Within DFT (PBEsol), Ru substituting for Fe in Fe2O3 (space group R-3c) (1 in 16) is found to have an a-axis lattice constant of 4.717 Å, a c lattice constant of 13.29 Å, a ⟨d_NN⟩ (dopant site, 6-fold coordination) of 1.989 Å and a relative variation of the volume per atom of 1.559 %. C on the B site (3-fold site) in TaMn2B4 (space group Immm, orthorhombic) (1/20 substitution) was studied in DFT (PBEsol), where its a-axis lattice constant equals 3.007 Å, its unit-cell parameter b equals 3.120 Å, its c lattice constant equals 12.73 Å, its ⟨d_NN⟩ (dopant site, 3-fold coordination) equals 1.792 Å and its relative variation of the volume per atom equals -0.561 %. Mn on the Pd site in B2 PdAl (space group Pm-3m, cubic) (1/16 substitution) was studied in r2SCAN meta-GGA, where its a-axis lattice constant equals 3.042 Å, its ⟨d_NN⟩ (dopant site, 8-fold coordination) equals 2.563 Å and its relative variation of the volume per atom equals -0.984 %. Within r2SCAN meta-GGA, Sn on the Al site (site 2 of 2) in In4GaAl3P8 (space group Cm, monoclinic) (1/6 substitution) is found to have an a-axis lattice constant of 13.98 Å, a unit-cell parameter b of 8.098 Å, a c lattice constant of 7.013 Å, a ⟨d_NN⟩ (dopant site, 4-fold coordination) of 2.564 Å and a relative variation of the volume per atom of 1.970 %. Within r²SCAN+D3(BJ), HfTiS2Se2 (space group Pm, monoclinic) is found to have an a-axis lattice constant of 6.206 Å, a unit-cell parameter b of 3.586 Å, a c lattice constant of 11.96 Å, a ρ of 5.598 g cm⁻³, a mean nearest-neighbour (NN) spacing of 2.498 Å and a β (conventional cell) of 90.12 deg. Zn on the Al site (11-fold site) in ZrPdAl5 (space group P4/mmm, tetragonal) (1/20 substitution) was studied in r2SCAN meta-GGA, where its a-axis lattice constant equals 4.216 Å, its c lattice constant equals 6.728 Å, its ⟨d_NN⟩ (dopant site, 11-fold coordination) equals 2.837 Å and its relative variation of the volume per atom equals -0.260 %. Within r2SCAN meta-GGA, Co7Ge (space group Pmm2, orthorhombic) is found to have an a-axis lattice constant of 4.071 Å, a unit-cell parameter b of 4.977 Å and a c lattice constant of 4.350 Å. CrFe2Al (space group P4/mmm, tetragonal) was studied in DFT (PBEsol), where its a-axis lattice constant equals 2.763 Å, its c lattice constant equals 5.716 Å, its ρ equals 7.254 g cm⁻³, its mean nearest-neighbour (NN) spacing equals 2.407 Å and its shortest nearest-neighbor distance equals 2.392 Å. O on the N site in AlBNP (space group Pmc2_1, orthorhombic) (1/8 substitution) was studied in r2SCAN meta-GGA, where its a-axis lattice constant equals 3.201 Å, its unit-cell parameter b equals 5.705 Å, its c lattice constant equals 5.130 Å, its ⟨d_NN⟩ (dopant site, 2-fold coordination) equals 1.677 Å and its relative variation of the volume per atom equals 1.207 %. Ag on the Sb site in tellurantimony (antimony tritelluride) (1/14 substitution) was studied in r²SCAN+D3(BJ), where its a-axis lattice constant equals 4.245 Å, its c lattice constant equals 30.76 Å, its ⟨d_NN⟩ (dopant site, 6-fold coordination) equals 3.024 Å and its relative variation of the volume per atom equals -2.143 %. Within r2SCAN meta-GGA, MgBeSn2As4 (space group I-4, tetragonal) is found to have an a-axis lattice constant of 5.815 Å and a c lattice constant of 11.75 Å. I on the Te site (5-fold site) in La4Te7 (space group Cmm2, orthorhombic) (1/21 substitution) was studied in r2SCAN meta-GGA, where its a-axis lattice constant equals 9.080 Å, its unit-cell parameter b equals 9.081 Å, its c lattice constant equals 9.162 Å, its ⟨d_NN⟩ (dopant site, 5-fold coordination) equals 3.435 Å and its relative variation of the volume per atom equals 0.532 %.